First-principles data

- amorphous multicomponent oxide with In, Ga and Zn cations in a mole ratio of 2:1:1, O atom (bonded to 2 In and 1 Zn; to 2 In and 2 Zn without the defect; 3.06 Å from the defect) at interstitial H (charge -1; as a hydroxyl; nearest metals In at 2.5 Å, Zn at 2.6 Å, Ga at 2.6 Å, In at 2.6 Å and In at 3.0 Å): HSE06 on r2SCAN geometries (remark: such values missed their lab check; a learned potential made the glass; it may ionize in a larger cell; metals trap two of the electrons, and in HSE06 such forms are almost never as stable as charge +1; includes a lasting rearrangement of the glass) nuclear quadrupole coupling constant C_Q of ¹⁷O 4.52 MHz
- Os2Al3 (I4/mmm, no. 139), random vacancies on the Os sublattice, 6.0 per 100 lattice sites, or 15% of the Os sites, atoms at rest, averaged over directions: PBEsol + Kubo-Greenwood (remark: not checked against measurements; spin-orbit coupling, which is left out, would probably raise it) electrical resistivity in the T → 0 limit 156 μΩ-cm, ρ_res/c (c = defect concentration) 26 μΩ cm per % of sites
- gas-phase protolysis Rh(C2H4)2Cp + HI → Rh(C2H4)2I + CpH: ωB97M-V//ωB97X-D3(BJ) Eckart κ(T) for the highest transition state at T = 100 °C 1.1, Eckart κ(T) for the highest transition state at T = 200 °C 1, Eckart κ(T) for the highest transition state at T = 300 °C 1, Eckart κ(T) for the highest transition state at T = 400 °C 1
- PtGa (P213, no. 198), r2SCAN structure: HSE06 + Boltzmann transport with a constant mean free path (remark: the same calculation in r2SCAN missed its lab check) low-field ordinary Hall constant at 295 K (positive if hole-like) 13.2 ×10⁻¹⁰ m³/C
- interstitial S inside the layer in free-standing monolayer 2H-MoS2: rev-vdW-DF2 (remark: the same atoms are lower as another defect; not checked against measurements) E_f (q = 0) vs. α-S 6.03 eV, E^f(q = 0) at the Mo-rich limit 7.37 eV, E^f(q = 0) at the S-rich limit 6.03 eV
- Si(CH3)2F–OSiH3 + F⁻(aq) (Si–O cleavage, low-k OSG cluster model), 3 further explicit waters, etchant at 1 mol/L, associative path: PBE0-D3(BJ)/SMD//B3LYP-D4 (remark: this method missed its lab check) free energy of the pre-reaction complex with respect to the isolated reactants at 25 °C 40.3 kJ/mol, ΔG‡(TS1) vs. separated reactants (Si–F formation, 25 °C) 57.0 kJ/mol, free energy of the adduct intermediate relative to the isolated reactants at 25 °C 45.2 kJ/mol, G(TS2) − G(separated reactants) for the Si–O bond-breaking step at 25 °C 75.2 kJ/mol, relative Gibbs energy of the post-reaction complex (25 °C, separated reactants as zero) 56.6 kJ/mol
- 4H-SiC, Fe-on-Si substitution, 4H polytype, charge 0, spin 2, on the hexagonal site of Si, about Cs symmetry, nucleus: Si with 4 C at 1.86 to 1.89 Å, 3.09 Å from the atom with the most spin, the lower in isotropic coupling's size of 2 such: DD-PBE0 on HSE06 geometries net unpaired spin inside the atomic Voronoi polyhedron 0.023 electrons
- adsorbate-free Ru(0001), surface Ru atom (bonded to 9 Ru, and to N of the adsorbate; 0.1 Å above the adsorbate-free surface's top heavy atom) beside intact adsorbed trimethyl(pyrrolidino)silane, coverage 0.99 per nm²: r2SCAN ΔSCF on r2SCAN+rVV10 geometries (remark: its lab check passed, but had no case like this) ruthenium 3d5/2 electron binding energy below the Fermi level after calibration against a single experimental peak 279.74 eV, Ru 3d5/2 BE shift from the substrate signal -0.25 eV, initial-state contribution to the substrate-referenced ruthenium 3d5/2 binding-energy shift -0.20 eV, Ru 3d5/2 final-state shift vs. the substrate line -0.05 eV
- isolated neutral Cr–La atom pair, lowest electronic state found, spin-unrestricted: scalar-relativistic LDA (remark: unlike r2SCAN's) number of excess majority-spin electrons at a distance of 0.4 Å 3
- a-HfO2 slab with 6.7 surface OH per nm², reaction O-H* + Ru(cymene)(chd) → O-Ru(cymene)(chd·H)* (Ru(cymene)(chd) = (1,3-cyclohexadiene)(p-cymene)ruthenium), 1.19 nm² cell: ωB97M-V//r2SCAN+rVV10 (remark: r2SCAN+rVV10 missed its lab check on barriers; a lower path may exist; one patch of a glass that a learned potential made) energy barrier with respect to the adsorbed state 1.29 eV, ΔE_TS (vs. separated reactants) -0.32 eV
- organosilicate glass (SiCOH) with two methyl groups to three Si (modelled as Si27C18O45H54), reaction Si-O + H2O → Si-OH + H-O of one molecule with one Si-O bond, at one 1.63 Å bond picked for a low transition state, with the attacked Si bonded to 4 O, and the leaving O to 2 Si at an angle of 126° to the bond, at the transition state: r2SCAN+rVV10 (remark: the glass is a bond-switching model) partial-Hessian imaginary frequency (remaining host atoms fixed) 821 cm-1, internuclear distance r between the attacked silicon and the leaving oxygen 1.93 Å, distance between the attacked Si and the O of the molecule 1.79 Å, distance d(O–H) between the molecule's O and the H being transferred 1.16 Å, O(leaving)–H(transferred) distance 1.25 Å
- gas-phase dissociative ionization e⁻ + MoCl2(NCMe)2 → MoCl2(NCMe)⁺ (rearranged) + MeCN + 2 e⁻, NCMe: acetonitrile: PBE0-D3(BJ)//ωB97X-D3(BJ) (remark: not checked against measurements) thermodynamic threshold energy at 0 K 8.16 eV
- CCHC adsorbed on Rh(111) with an C precoverage of 4.0 nm⁻², 1.01 nm² cell: optB88-vdW//rev-vdW-DF2 (remark: the same calculation in rev-vdW-DF2 missed its lab check on clean surfaces; the layer rearranges into a higher form than its reference, and a lower one may exist) ΔE_form (ref. CH4(g) and H2(g)) 4.53 eV, change in adsorption energy relative to the clean surface (positive = weaker binding) 0.52 eV
- wz-Al0.75Sc0.25N with a cation-site In concentration of 16.7%, stress-free, one quasi-random Al28Sc12In8N48 cell: r2SCAN+rVV10 (remark: this method missed its lab check) ε∞ (E ⊥ c) 5.14, high-frequency dielectric constant parallel to the c axis 5.38
- AlBr adsorbed on Al-terminated γ-TiAl(110): RPBE//rev-vdW-DF2 (remark: the same calculation in rev-vdW-DF2 missed its lab check on binding energies) harmonic Gibbs free energy of adsorption at 10 Pa and 200 °C -0.85 eV, harmonic Gibbs free energy of adsorption at 10 Pa and 300 °C -0.61 eV, harmonic Gibbs free energy of adsorption at 10 Pa and 400 °C -0.37 eV
- H2S at the CH3-terminated Si(111) surface, one CH3 per topmost Si, coverage 0.87 per nm², intact: r2SCAN+rVV10 deformation energy of the substrate 0.00 eV, adsorbate deformation energy 0.00 eV, interaction energy of the deformed adsorbate and surface -0.14 eV, E_c^nl contribution to E_ads -0.08 eV, ΔE_ZPE on adsorption 0.03 eV, highest harmonic vibrational frequency of the adsorbate 2701 cm-1
- non-polar Pbcn phase of HfO2 with 12.5% of the cations replaced by Ga and 12.5% by Nb, stress-free, one quasi-random Hf24Ga4Nb4O64 cell: DFT-LDA (remark: not checked against measurements) shortest edge length of the pseudo-cubic unit cell 4.834 Å, pseudocubic lattice parameter b_pc, with a_pc ≤ b_pc ≤ c_pc 5.075 Å, largest pseudocubic lattice parameter 5.593 Å
- gas-phase electron-impact dissociative ionization e + MgClI → MgCl⁺ + I + 2e: ωB97M-V//ωB97X-D3(BJ) (remark: not checked against measurements) thermodynamic threshold energy at 0 K 11.01 eV
- Al3Ta (I4/mmm, no. 139), O interstitial, D022 structure: RPBE + defect scattering theory (remark: not checked against measurements; only the initial slope, as a whole at.% may add far less; spin-orbit coupling would change it; another form has nearly the same energy) direction-averaged residual resistivity per atomic percent in the dilute limit 16.5 μΩ cm per at.%
- anatase phase of TiO2, (101) film at -1% biaxial strain, space group C2/m, the ideal anatase cell's axes: DFT-LDA (remark: the same calculation in r2SCAN+rVV10 missed its lab check; r2SCAN+rVV10 missed a lab check of how strain shifts anatase's soft mode) polar soft-mode frequency ω_SM along a 225 cm-1, frequency of the soft mode polarized along b 258 cm-1, soft-mode frequency along the c axis 354 cm-1, soft-mode fraction of the ionic dielectric constant along a 0.79, Δε_soft/ε_ion along b 0.68, c-axis soft-mode contribution normalized to the c-axis ionic dielectric constant 0.99
- scandium-terminated CrB-type ScSi(010) with an atomically flat, uncontaminated surface, cut with its top layer 0.58 Å above the next (Si) layer, primitive surface cell: r2SCAN + Boltzmann transport (remark: this method missed its lab check on pure metals) 1 − p, with p the Fuchs specularity parameter (0 for specular reflection) 0.033, excess resistivity × film thickness per surface, thick-film limit, mean over current directions 1.21 μΩ cm nm, excess resistivity × film thickness per surface, thick-film limit, for current flow along [001] 1.38 μΩ cm nm, excess resistivity × film thickness per surface, thick-film limit, for current flow along [100] 1.04 μΩ cm nm, surface diffuseness 1 − p of the unrelaxed structure (0 = fully specular) 0.031, (ρ − ρ_bulk)·d per surface of a thick film in the fully diffuse limit 36.29 μΩ cm nm
- Si3Ge in the P-4m2 structure with 6.25% substitution of Ge by Te (7.5×10²⁰ cm⁻³), ordered alloy, periodic array of neutral dopants, at the undoped r2SCAN lattice, no spin-orbit coupling: HSE06 on r2SCAN geometries (remark: this method missed its lab check) computed energy gap change of the dopant-free host with an equal number of excess electrons in a homogeneous neutralizing background -0.077 eV
- dissociation of adsorbed CH2OH into adsorbed HCHO and H on the Ni/Si-terminated NiSi(111) surface: RPBE//rev-vdW-DF2 E_a from the adsorbed reactant 0.45 eV
- amorphous SiO2 with 4.1 Si-CH3 per nm², reaction BuSH → SBu* + H* (by S-H scission, opening one of the surface's Si-O bonds; BuSH = butanethiol), 1.45 nm² cell, gas at 10 Pa: transition-state theory on ωB97M-V//r2SCAN+rVV10 (remark: r2SCAN+rVV10 missed its lab check on sticking probabilities; may include the release of crowding strain; one patch of a glass that a learned potential made; the slab may have a lower form) k_B T² d ln k/dT for the reaction from the adsorbed state at 250 °C 1.37 eV, lg(k/s⁻¹) for the reaction starting from the adsorbed state, 250 °C -1.5, log10 of the rate constant of the reverse reaction in s⁻¹ at 250 °C 4.3, log10 of the forward rate per site in s⁻¹ at 250 °C, ignoring the reverse reaction -8.8